First-principles data

Formula; Symmetry; System; measured; Theory; Static k value
α-GaLiO2; R-3m, no. 166; ε = +2.4% along [11-20], all other strain components zero; unstrained GaLiO2 (Pna21): static permittivity = 8.5 (for longitudinal-wave transducer element); DFT (PBEsol); 18.1